DFT results

Crystal & Symmetry & Theory & HSE06 bulk modulus [GPa] & Shear modulus (HSE06) [GPa] & E (HSE06) [GPa] \\
\hline
ScNbNi2Sn2 & I-42d & hybrid DFT (HSE06) & 133 & 79 & 199 \\
ScAl$_3$N$_4$ & No. 38 & hybrid DFT (HSE06) & 190 & 88 & 229 \\